formula; case; method; remark; result
rhombohedral YOF; point defect Li_Y; HSE06; this charge state isn't settled; "distance between Li and its nearest neighbor F in the +4 charge state 1.92 Å; distance of the Li atom from the lattice site, charge +4 1.14 Å; distance between Li and its nearest neighbor F in the +3 charge state 1.93 Å; distance of the Li atom from the lattice site, charge +3 1.15 Å; distance between Li and its nearest neighbor F in the +2 charge state 1.99 Å; distance of the Li atom from the lattice site, charge +2 0.95 Å"
reaction cyclo[C(CH3)CH2CH2CHCH]* → MeCpH* + H* on Ir(100); MeCpH: 1-methylcyclopentadiene; rev-vdW-DF2; not checked against measurements; reaction energy relative to isolated adsorbed species, without coadsorbate interactions -0.87 eV